Simulation summary

## Cl3 I3 Pb1 Ti1, two-dimensional (2D) nanosheet
PW91 results
remark: doubtful
ionization potential (IP): 6.09 eV

## In2PBr, sheet
DFT (PBE) results
ionization potential (IP): 5.64 eV

## SnPt2S6, sheet
DFT (PBEsol) results
ionization potential (IP): 6.37 eV

## S4 Sn1 Zr1, two-dimensional (2D) nanosheet, uniaxial ΔL/L0 = +2% along the in-plane direction orthogonal to a shortest lattice vector
hybrid DFT (HSE06) results
ionization potential (IP): 7.22 eV

## Te2 W1, two-dimensional (2D) nanosheet, uniaxially strained by -3% along a shortest lattice vector
DFT (PBEsol) results
ionization potential (IP): 4.67 eV

## In1 S1, two-dimensional (2D) nanosheet, same cell size and shape as InSe
DFT-LDA results
ionization potential (IP): 6.33 eV

## Bi1 Sb1 Te3, two-dimensional (2D) nanosheet, ε_biax = +0.75% in plane
rSCAN results
ionization potential (IP): 5.39 eV

## Mo2 S1 Se3 Te4 W2, two-dimensional (2D) nanosheet, ε_biax = +1% in plane
DFT (PBE) results
remark: doubtful
ionization potential (IP): 5.49 eV

## Bi1 Sb1 Se3, two-dimensional (2D) nanosheet
DFT (PBEsol) results
remark: doubtful
ionization potential (IP): 5.67 eV

## Hf4 S3 Se4 Te1, two-dimensional (2D) nanosheet
DFT (r2SCAN) results
remark: doubtful
ionization potential (IP): 5.72 eV

## Bi2 S3, two-dimensional (2D) nanosheet, same cell size and shape as Bi2Se3
DFT (r2SCAN) results
ionization potential (IP): 6.75 eV

## Hf2 S4 Se2 Zr1, two-dimensional (2D) nanosheet, uniaxially strained by +0.8% along a shortest lattice vector
DFT (r2SCAN) results
ionization potential (IP): 6.40 eV

## C1 Ge1, two-dimensional (2D) nanosheet, uniaxially strained by +0.8% along a shortest lattice vector
DFT (PBEsol) results
ionization potential (IP): 4.93 eV

## GeSnSe4, sheet, on the lattice of ZrSnSe4
DFT (PBEsol) results
ionization potential (IP): 5.97 eV

## ZrAsBr, sheet
DFT-LDA results
remark: doubtful
ionization potential (IP): 5.32 eV

## Ga1 Te1, two-dimensional (2D) nanosheet, ε_biax = +3% in plane
hybrid DFT (HSE06) results
ionization potential (IP): 5.59 eV

## W2S3Se, sheet, +0.5% uniaxial strain in its plane, at right angles to a shortest lattice vector
hybrid DFT (HSE06) results
remark: doubtful
ionization potential (IP): 5.72 eV

## Bi2 Te3, two-dimensional (2D) nanosheet
DFT (PBEsol) results
ionization potential (IP): 5.42 eV

## Bi1 Sb3 Se3 Te3, two-dimensional (2D) nanosheet
rSCAN results
ionization potential (IP): 5.39 eV

## GaN, sheet
HSE06@PBE results
ionization potential (IP): 6.20 eV

## SnGeSb4Se8, sheet
DFT-LDA results
ionization potential (IP): 5.16 eV

## Br1 P1 Zn2, two-dimensional (2D) nanosheet, uniaxially strained by -1.5% along a shortest lattice vector
DFT (PBEsol) results
remark: doubtful
ionization potential (IP): 4.16 eV

## Ge1 Sc2 Se2 Te2, two-dimensional (2D) nanosheet
DFT (PBE) results
remark: doubtful
ionization potential (IP): 5.78 eV

## MoSe2, sheet
DFT (PBE) results
ionization potential (IP): 5.32 eV